Calculated properties

HISS gives CoPtAl2 in R3 (remark: doubtful: it includes the strain energy of another functional's geometry) an E − E(P21 ordering) of 273.3 meV atom⁻¹.